oxygen vacancy near the interface between Al2O3 and As-terminated In0.5Ga0.5As(001), 2.8 Å into the amorphous Al2O3 from interface 1, the upper As-terminated (001) face of In0.5Ga0.5As against Al2O3, at a site bonded to 3 Al by HISS (remark: one site in one model; shallow levels aren't counted) → defect charge q stable over the whole In0.5Ga0.5As bandgap 0.00 e